Computed values

Formula  Symmetry  System  Method  Remark  Result
SbSeCl  C2/m, monoclinic  two-dimensional (2D) nanosheet, 1L  r2SCAN+D3(BJ)-ATM  -  EA 4.77 eV
PdFeCl4  I-4, tetragonal  neutral Va_Cl, 24 atoms per supercell, pure elements as reference  HSE06  doubtful: it includes the strain energy of another functional's geometry  formation energy E_f 1.95 eV
SrH2PbO2Br2  Cm, monoclinic  -  PBEsol  -  enthalpy of formation -1.63 eV per atom
Tl2ZnF4  I4/mmm, tetragonal  (100) facet, 10.3 Å thick layer  HISS  -  computed smallest valence-to-conduction band gap at the same k-point 4.787 eV
Mg3Ru  I4/mmm, tetragonal  neutral Va_Mg (site 3 of 3), ruthenium-rich, 32 atoms/cell  r2SCAN+SOC  doubtful: it includes the strain energy of another functional's geometry  formation energy E_f 1.23 eV
MnTiF6  R-3  -  PBEsol+DMFT  -  long-time d-shell moment in the paramagnet (maximum over sites) 4.898 μ_B; max. instantaneous d moment 4.908 μ_B
SrBiO2Br  P2_1/m, monoclinic  Ti_Bi, substituted fraction x = 1/6  r2SCAN  -  computed energy of the lowest unoccupied state relative to the highest occupied state 1.646 eV
Cs3PtO4  I4/mmm, tetragonal  -  r2SCAN  -  lattice parameter a 6.813 Å; cell length c 7.798 Å; calculated density 6.034 g/cm³; mean nearest-neighbour (NN) spacing 2.330 Å; minimum atomic pair distance r_min 1.883 Å
MgCuP  P4/nmm, tetragonal  -  r2SCAN  -  lattice parameter a 3.828 Å; cell length c 6.128 Å
Mg3ZnAl  C2/m, monoclinic  (110) facet, 8.3 Å thick layer  rev-vdW-DF2  -  electron work function 3.70 eV
KSrBi  P4/nmm  -  PET-OMAD-S (machine-learned potential)  -  isotropic shear modulus μ (Hill approximation) 5.81 GPa; Young's modulus (Voigt–Reuss–Hill average) 15.29 GPa; C11 25.61 GPa; C12 2.31 GPa; C13 11.63 GPa; C33 24.74 GPa
Nb4Ir5  I4/mmm, tetragonal  -  LDA  doubtful: it includes the strain energy of another functional's geometry  enthalpy of formation -0.49 eV per atom
RuOsSe4  P2/m  neutral Os vacancy, 24-atom cell  optPBE-vdW  -  computed energy of the lowest unoccupied state relative to the highest occupied state 0.000 eV
Ru4IrNiAl4  P4mm, tetragonal  (110) facet, 6.2 Å thick layer  PBEsol  -  electron work function 4.96 eV
rhombohedral ZnB2CrO6  R-3  neutral B-on-Zn antisite, 40-atom supercell, referenced to the pure elements  HSE06  doubtful: it includes the strain energy of another functional's geometry  formation energy E_f -0.56 eV
Cd3Se2Te  Fdd2, orthorhombic  -  HSE06  doubtful: it includes the strain energy of another functional's geometry  enthalpy of formation -0.69 eV per atom